First-principles data

Within r2SCAN+rVV10, the reaction Te (adatom) + Si (top layer) → Te (top layer) + Si (adatom) (an adatom's exchange into the top layer) on bare Si(001)-2×1 surface (2.36 nm² simulation cell) (remark: not checked against measurements) is found to have a reaction energy of 0.84 eV.
Within rev-vdW-DF2, the band of the antisymmetric Si-N stretch of NH bonded to two Si (mixed with the bend of NH bonded to two Si; one mode per cell) on amorphous Si3N4 with 4.3 F and 4.3 NH per nm² (slab model with a cell area of 1.2 nm²) (remark: not checked against measurements; one small patch, and a learned potential made the glass) is found to have an out-of-plane IR intensity per cell of 0.0 km/mol.
Within r2SCAN with spin–orbit coupling, strontium rhodium boride (Sr3Rh8B6) (space group Fmmm) (r²SCAN geometry, a < b < c setting) is found to have a Sharvin conductance per unit area through the (001) plane of 0.314 ×10¹⁵ S/m², a Sharvin conductance per unit area through the (100) plane of 0.344 ×10¹⁵ S/m², a Sharvin conductance per unit area through the (010) plane of 0.294 ×10¹⁵ S/m², a Sharvin conductance per unit area through the (110) plane of 0.328 ×10¹⁵ S/m², a Sharvin conductance per unit area through the (101) plane of 0.352 ×10¹⁵ S/m² and a Sharvin conductance per unit area through the (011) plane of 0.334 ×10¹⁵ S/m².
An oxygen-site vacancy next to fluorine substituting for oxygen in rutile GeO2 (space group P42/mnm) (global-minimum configuration found for each charge state) was studied in r²SCAN (remark: not checked against measurements), where its lowest of the three principal elastic dipole components, charge +1, Fermi level pinned to the VBM (positive = lattice dilation) equals -5.1 eV, its intermediate principal value of the elastic dipole tensor (positive = expansive) for charge state +1, Fermi level at the VBM equals 1.3 eV and its largest eigenvalue of the defect force-dipole tensor at charge +1, with the Fermi level at the valence band edge (positive when the defect expands the lattice) equals 14.7 eV.
NO adsorbate on a hydroxylated TiO2(001) anatase surface with a terminal OH coverage of 4.7 per nm² (adsorbed without dissociation, 0.78/nm²) was studied in r2SCAN+rVV10 (remark: the real surface's reconstruction is left out), where its shortest bond length between an N atom of the adsorbate and an Ti atom of the surface equals 2.55 Å and its largest Δd(N-O) on adsorption equals -0.008 Å.
the aqueous conversion of [In(OH)3(H2O)3] (octahedral, singlet) to [In(OH)3(H2O)] (tetrahedral, singlet) (balanced by liquid water) was studied in PBE0-D3(BJ)/SMD//B3LYP-D4 with no outer waters (remark: not checked against measurements), where its change in standard Gibbs free energy at 25 °C equals -6.8 kJ/mol.
Within r2SCAN+rVV10, La/Nb co-doped tetragonal ZrO2 (P42/nmc) with 6.25% La and 6.25% Nb on the cation sites (on a (001) polar-phase template at 0% epitaxial strain, in its own energetically favored orientation, one Zr28La2Nb2O64 quasirandom configuration) is found to have a mean Bader charge on La atoms of 2.16 e, a mean Bader charge on Zr atoms of 2.69 e, a mean Bader charge on Nb atoms of 2.83 e and a mean Bader charge on O atoms of -1.33 e.
Within HSE06 on r2SCAN geometries, an In atom (bonded to 6 O; 3.94 Å from the defect) at an O vacancy (charge 0; the missing O was bonded to 2 In and 1 Ga; nearest metals In at 2.4 Å, In at 2.5 Å, Ga at 3.1 Å, Ga at 3.4 Å and In at 3.5 Å) in low-density amorphous structure of InGaZnO4 at 5.24 grams per cubic centimetre (remark: such values missed their lab check, which had only other elements; a learned potential made the glass) is found to have a ¹¹⁵In NQCC (C_Q) of 153 MHz.
Within r²SCAN, hcp Ru (11-23)[1-100] symmetric tilt grain boundary containing Ta (1 solute atom per 0.83 nm²) (remark: only its sign was checked against measurements; the host has moments that may be an artifact) is found to have a solute-induced change in the work of separation per solute atom in the Rice-Wang model, solute staying where cleavage leaves it (negative = embrittling) of 0.58 eV and a segregation-induced change in ideal work of fracture per unit area, solute staying at its as-cleaved site of 0.11 J m-2.
the gas-phase reaction ZrCpF3 → ZrCpF2 + F was studied in ωB97M-V//PBE0-D3(BJ) (remark: not checked against measurements), where its reaction enthalpy for bond cleavage at 298 K equals 625.2 kJ/mol, its ΔG_r at 298 K and 1 bar equals 577 kJ/mol, its ΔG_r at 500 K and 1 bar equals 545 kJ/mol and its ΔG_r at 700 K and 1 bar equals 514 kJ/mol.
the transition state of the gas-phase addition MoO2(acac)2 + SiH4 → MoH(O)(SiH3O)(acac)2 (singlet path; acac: acetylacetonate) was studied in ωB97X-D3(BJ), where its imaginary frequency magnitude equals 268 1/cm, its additional inter-reactant Mo–Si bond distance equals 2.83 Å, its Mayer bond order of the extra molybdenum–silicon bond connecting the two reactant fragments equals 0.29 and its net charge of the first reactant fragment from Hirshfeld population analysis equals 0.07 e.
Within scalar-relativistic r2SCAN, the arsenic–cadmium neutral-atom pair in isolation (most stable electronic state found within the spin-unrestricted approach) is found to have a ⟨S**2⟩ at r = 0.7 Å of 0.75, a ⟨S**2⟩ at r = 0.8 Å of 0.75, a ⟨S**2⟩ at r = 0.9 Å of 0.75, a ⟨S**2⟩ at r = 1 Å of 0.76, a ⟨S**2⟩ at r = 1.1 Å of 0.75 and a ⟨S**2⟩ at r = 1.2 Å of 0.75.
An O atom (bonded to 3 In; 3.92 Å from the defect) at an O vacancy (charge +2; the missing O was bonded to 3 In; nearest metals In at 2.6 Å, In at 2.6 Å, In at 2.7 Å, In at 3.1 Å and In at 3.5 Å) in amorphous 3:1:1 indium-gallium-zinc oxide was studied in r²SCAN (remark: such values missed their lab check; a learned potential made the glass), where its electric quadrupole coupling constant C_Q of the O-17 nucleus equals 5.89 MHz and its electric-field-gradient (EFG) asymmetry η equals 0.59.
Within r2SCAN on r2SCAN+rVV10 geometries, a free-standing (100) film of 6 cation layers cut from polar orthorhombic (Pca21) ZrO2 (polar axis c, 1×2 cell, bare, doped with 1 La for Zr and 1 interstitial H per 51 Å² cell, dopants in the second cation layer) (remark: not checked against measurements; includes a move of the H to the surface) is found to have a dissolution energy of hexagonal La2O3 together with H2O (displaced host cations form monoclinic ZrO2) of -0.421 eV per La and a doping-induced change in the vacuum level difference (dopant-side surface minus opposite surface) of -1.59 eV.
Within HSE06 on r2SCAN+rVV10 geometries, the 180° polarization domain wall on the (010) plane of orthorhombic ZrO2 (space group No. 29, Pca2_1) (tetragonal arrangement kept, polar layers translated by half a lattice period, biaxial strain -1% across the polar direction) (remark: not checked against measurements) is found to have a computed E_gap (of a single domain, on the supercell's k-mesh) of 5.53 eV, a computed E_gap (with the walls, on the supercell's k-mesh) of 5.48 eV, a valence-band offset relative to a single domain of 0.06 eV and a conduction band offset relative to a single domain of 0.02 eV.
Within PBEsol (partly with r2SCAN force constants) + T-matrix and Boltzmann transport, Mo on Ga's site in zinc-blende GaAs (space group F-43m) (charge +1, 2 unpaired electrons, no free-carrier scattering, 1e20 defects/cm³) (remark: the same calculation in r2SCAN missed its lab check on dopants that give free carriers; leaves out scattering by the defect's spin or reorientation; from a small supercell, whose images affect the defect strongly) is found to have a κ_L (300 K, defect mass perturbation only) of 33.8 W/(m·K).